Simulation summary

Formula; Symmetry; Case; Method; Remark; Result; measured
VPd9Zn2; P4/mmm, #123; neutral vanadium on the Zn site, 48-atom supercell, elemental reference states; vdW-DF3-opt2; doubtful: it includes the strain energy of another functional's geometry; defect formation energy -0.1 eV; -
SrFeCoSi2; I-4m2; (100) surface, 9.9 Å film; DFT-PBEsol; -; surface energy 1.9 J m⁻²; -
HfSn2Se6; P-3m1, #164; -; DFT (LDA); -; "calculated max. energy gap near EF 0.331 eV; calculated energy gap between occupied and unoccupied states 0.331 eV"; -
CdZn2S3; Imm2; (100) surface, 3.9 Å film; hybrid DFT (HSE06); -; calculated Eg^dir 3.581 eV; -
SrAg8Ga4; P-1, #2; Li replacing Ag (Li_{Ag}) (10-fold site), substituted fraction x = 1/16; DFT (LDA); doubtful: it includes the strain energy of another functional's geometry; substitution energy E_sub -0.6 eV; -
Zn5In2Te4Se4; C2, #5; -; DFT (r2SCAN); -; me* 0.13 m0; -
super-Cmcm InSb; -; (110)-oriented surface, film thickness 13.0 Å; MS1; -; work function φ 4.5 eV; InSb (F-43m): work function 4.75 eV (single crystal, (110) face, n-type)
post-perovskite MgSiO3; -; Sb replacing Mg (Sb_{Mg}), substituted fraction x = 1/12; DFT (LDA); -; "calculated max. energy gap near EF 2.969 eV; calculated energy gap between occupied and unoccupied states 0.378 eV"; undoped MgSiO3 (enstatite, Pbca): band gap 8.8 eV (300 K, normal-incidence specular reflectance)
Co5Pt3Ge4; Pm, #6; -; PBEsol+DMFT; -; "max. long-lived d moment (PM state) 0.807 μ_B; instantaneous d-shell moment (maximum over sites) 1.553 μ_B; quasiparticle mass enhancement factor m*/mb 2.144"; -
ordered CsBa0.5Sr0.5TeF; P4mm, #99; -; DFT (LDA); -; incompressibility 34 GPa; -
Hf2ZrNi3Ga3; Amm2; -; DFT-PBEsol; -; ΔHf -0.7 eV/atom; -
BaAuIn2Si; I4mm; (100) surface, 4.6 Å film; DFT-PBEsol; -; surface energy 0.8 J m⁻²; -
Ta2NbIn2S6; C2; -; vdW-DF2; -; DOS within ~0.4 eV of EF 0.280 states/eV per atom; -
Ni2Se3; R-3c, #167; neutral missing Ni atom (v_{Ni}), Ni-rich environment, 30 atoms per supercell; DFT (r2SCAN); -; defect formation energy 1.4 eV; -
Ag3Cu2; R-3m, #166; -; SG4; -; DOS within ~0.4 eV of EF 0.285 states/eV per atom; -
FeZrAs2; P4/nmm, #129; neutral As on the Fe site (As_{Fe}), supercell of 32 atoms; BEEF-vdW; -; DOS within ~0.4 eV of EF 0.661 states/eV per atom; -
Hf2Zr3TiFeSe2; Cm, #8; -; DFT (r2SCAN); -; ΔHf -0.6 eV/atom; -
ordered Ta0.5Nb0.5VN2; P-6m2, #187; F replacing N (F_{N}) (next to 3 Ta and 3 V), substituted fraction x = 1/16; DFT (r2SCAN); doubtful: the cells may be in different spin or electronic states, so their differences needn't come from the stated change; substitution energy E_sub 0.7 eV; -
Ca5Ir3O12; P-62m, #189; C replacing O (C_{O}) (4-fold site), substituted fraction x = 1/24; DFT (r2SCAN); -; substitution energy E_sub 4.1 eV; -
Rb2ZnAsH; P2_1/m, #11; -; DFT-PBEsol; -; lowest ω_opt(Γ) (< 0 if imaginary) 43.44 cm^-1; -
Ag3SnSe3; R-3; -; hybrid DFT (HSE06); doubtful: the cell's symmetry or starting geometry may have kept it from a lower structure; DOS within ~0.4 eV of EF 0.274 states/eV per atom; -
Hf3Te2; I4/mmm, #139; 2D sheet, 2 layers thick; DFT (LDA); -; work function φ 4.2 eV; -
SbSeCl; P2_1/m, #11; 2D sheet, 1L; EV93; -; ionization energy 5.8 eV; -
Ag3AsS4; I-42m, #121; (100)-oriented surface, film thickness 11.3 Å; DFT-PBEsol; -; E_vac − E_CBM 5.1 eV; -